bare Ru(0001), reaction RuO4 → RuO3* + O* at a full inhibitor layer of N,N-dimethylaniline (bound by PhNMe2 → C8H10N* + ½ H2; 1.9 per nm²), less one molecule per cell,, 1.57 nm² cell by r2SCAN+rVV10 (remark: not checked against measurements) => ΔE<sub>rxn</sub> (separated reactants → adsorbed products) -5.82 eV
three-step thermal ALD of Mo on the Mo(110) surface with sequential MoO<sub>2</sub>F<sub>2</sub>, NH<sub>3</sub> and H<sub>2</sub> exposures, doses: 10 Pa for 2 s then 100 Pa for 10 s then 100 Pa for 10 s, with 5 s purges by a mean-field microkinetic model on r2SCAN+rVV10//rev-vdW-DF2 (worse than guessing on published processes) (remark: this model missed its lab check; saturation is unsure, as dense layers rebuild the surface; no growth of Mo, with solid MoN favoured; that may be false, as this functional puts deposition too far uphill) => net growth per cycle (GPC) of Mo at 100 °C 0.00 atoms/nm², net growth per cycle (GPC) of Mo at 200 °C 0.00 atoms/nm², net growth per cycle (GPC) of Mo at 300 °C 0.00 atoms/nm², net growth per cycle (GPC) of Mo at 400 °C 0.00 atoms/nm²
a-HfO<sub>2</sub> (6.7 OH/nm²), full inhibitor layer of 1,2,4-triazole (bound by triazole + OH* → C2H2N3* + H2O), 1.19 nm² supercell, coverage of 4.2 molecules/nm² by rev-vdW-DF2//r2SCAN+rVV10 (remark: r2SCAN+rVV10 missed its lab check on layers' densities and losses; one patch of a glass that a learned potential made) => layer-averaged reaction energy per molecule -0.27 eV, reaction energy for reinstating the most weakly bound molecule in the layer -0.11 eV
an isolated pair of neutral Cl and Lu atoms, lowest electronic state found, classical scattering by the repulsive part of the potential, by centre-of-mass energy by scalar-relativistic r2SCAN (remark: not checked against measurements) => elastic momentum-transfer cross section Q<sub>m</sub> at 100 eV 4.12 Å², elastic momentum-transfer cross section Q<sub>m</sub> at 300 eV 2.52 Å², elastic momentum-transfer cross section Q<sub>m</sub> at 1000 eV 1.33 Å², elastic momentum-transfer cross section Q<sub>m</sub> at 3000 eV 0.688 Å²
Si(110) with H termination away from the reaction site, reaction Ga(CH3)3(g) → Ga(CH3)2* + CH3* (dissociative adsorption) at two bonded surface atoms (bare Si and bare Si), surface supercell of 1.25 nm² by r2SCAN+rVV10 (remark: not checked against measurements) => adsorption energy prior to reaction, negative for binding -0.73 eV, E<sub>rxn</sub> (product vs. separated reactants) -2.88 eV
butanal adsorbed on α-cristobalite SiO2(101) with 2.4 OSiMe3 and 2.4 OH per nm², coverage 0.61 per nm², reacted: C5H11O (with CH3 from the surface, on Si) by ωB97M-V//r2SCAN+rVV10 (remark: not checked against measurements; one of several forms of this termination; other products may be lower) => reactive adsorption energy relative to the gas-phase molecule (negative = exothermic) -1.96 eV
the reaction SiI3N(C(CH3)(NCH3))(CH3)* → Me-amd* + SiI3* on Si-terminated IrSi(011) (axes b < a < c), Me-amd: N,N'-dimethylacetamidinate by RPBE//rev-vdW-DF2 (remark: not checked against measurements; a lower, chelated state may have been missed) => reaction energy for separately adsorbed reactants and products -2.02 eV
NH<sub>2</sub>/NH-terminated β-Si<sub>3</sub>N<sub>4</sub>(0001) (6.0 NH<sub>2</sub>/nm², 6.0 NH/nm²), etch step (*N)2(*NH)SiF + H2O(g) → (*N)2SiF(OH)···*NH2 (H2O adding across the Si-N back bond (to *NH); biaxially strained by -4%), in-plane cell area of 1.38 nm² by transition-state theory on HSE06-D3(BJ)//r2SCAN+rVV10 (remark: r2SCAN+rVV10 missed its lab check on barriers) => log10 of the rate of passage through the TS in s⁻¹ per free site from the gas-phase reactant at 1 Torr and 25 °C -24.1, log10 of the rate of passage through the TS in s⁻¹ per free site from the gas-phase reactant at 1 Torr and 250 °C -13.1, log10 of the rate of passage through the TS in s⁻¹ per free site from the gas-phase reactant at 1 Torr and 600 °C -7.2, log10 of the elementary-step rate constant in s⁻¹ from the adsorbed state at T = 25 °C -20.7, log10 of the elementary-step rate constant in s⁻¹ from the adsorbed state at T = 250 °C -7.1, log10 of the elementary-step rate constant in s⁻¹ from the adsorbed state at T = 600 °C 0.1
aqueous cleavage of the Ti-N bond of Ti(OH)3-NHTi(OH)3 (a cluster model of the oxidised surface of a nitride of Ti) by oxalic acid, pathway with the entering group first bound to the metal, at 1 M etchant with 3 more explicit waters by r2SCAN-D4/SMD//B3LYP-D4 (remark: this method missed its lab check; no saddle was found, so a constrained structure stands in for it; includes the metal's uptake of water; the metal may hold too few waters; forms with a further bridge, which can be much lower, were left out) => G<sub>rel</sub> of the 3rd TS (Ti-N bond-breaking step, T = 25 °C, zero at isolated reactants) -35.2 kJ mol⁻¹
amorphous form of InGaZnO<sub>4</sub>, Ga atom (bonded to 4 O at 1.82 to 1.88 Å), non-defective cell, melt-quench realization 4 by r2SCAN with semicore states (remark: such values missed their lab check; a learned potential made the glass) => ⁷¹Ga QCC (C_Q) 17.8 MHz
gaseous HfF4(py), name: tetrafluoro(pyridine)hafnium by r2SCAN-D4//ωB97X-D3(BJ) (remark: not checked against measurements) => vertical ionization energy 10.49 eV, adiabatic ionization potential (cation consists of loosely bound fragments) 9.69 eV, EA (vertical) 0.53 eV, EA (adiabatic) 1.14 eV, vertical photodetachment energy of the anion 1.74 eV
amorphous In-Ga-Zn oxide (In:Ga:Zn = 4:1:1), O atom (bonded to 3 In and 1 Zn; 2.99 Å from the defect) at an O vacancy holding two H (charge 0; as two H on metals; the missing O was bonded to 2 In, 1 Ga and 1 Zn; nearest metals Ga at 2.0 Å, In at 2.4 Å, Zn at 2.4 Å, In at 2.5 Å and In at 3.2 Å) by HSE06 on r2SCAN geometries (remark: such values missed their lab check; a learned potential made the glass) => ¹⁷O C_Q -2.21 MHz